Calculated properties

[HSE] monoclinic Rb2TcBr2I4 (space group C2/m, #12), (001) surface plane, 6.3 Å slab (remark: doubtful: it includes the strain energy of another functional's geometry): surface energy = 0.0 J m⁻²
[GGA-PBEsol] CaAuSb (space group P63mc), (11-20) surface, 4.6 Å film: surface energy = 0.8 J m⁻²
[HSE] tetragonal intermetallic Nb4Ru5Zn (space group P4/mmm, #123), (110) surface plane, 8.9 Å slab (remark: doubtful: it includes the strain energy of another functional's geometry): surface energy = 2.1 J m⁻²
[PET-MAD-S 1.6 (machine-learned potential)] cubic WRuGe2 (tungsten ruthenium germanide) (space group Fm-3m, #225), (110) surface plane, 4.3 Å slab: surface energy = 1.1 J m⁻²
[vdW-DF3-opt1] Zr2Ta2MoC5 (space group Imm2), (010) surface, 4.5 Å film (remark: doubtful: it includes the strain energy of another functional's geometry): surface energy = 1.9 J m⁻²
[r2SCAN+rVV10] tetragonal intermetallic Fe5CoNi4 (space group P4/mmm, #123), (110) surface plane, 7.0 Å slab (remark: doubtful: it includes the strain energy of another functional's geometry): surface energy = 2.9 J m⁻²
[HSE] CsNa2Bi (space group Fm-3m), (110) surface, 5.7 Å film (remark: doubtful: it includes the strain energy of another functional's geometry): surface energy = 0.1 J m⁻²
[GGA-PBEsol] orthorhombic intermetallic Ca2Ni (space group Pnma, #62), (010) surface plane, 7.9 Å slab: surface energy = 0.8 J m⁻²
[MACE-MPA-0 (machine-learned potential)] fluorite-type titanium hydride, (111) surface plane, 10.1 Å slab: surface energy = 1.4 J m⁻²
[HISS] Sr2IrGa2 (space group C2/m), (010) surface, 6.5 Å film (remark: doubtful: it includes the strain energy of another functional's geometry): surface energy = 0.8 J m⁻²
[r²SCAN] K2CdSnS4 (space group C2), (100) surface, 7.1 Å film: surface energy = 0.3 J m⁻²
[BEEF-vdW] rhombohedral intermetallic RhPt3Pd3 (space group R-3, #148), (0001) surface plane, 9.0 Å slab (remark: doubtful: it includes the strain energy of another functional's geometry): surface energy = 1.5 J m⁻²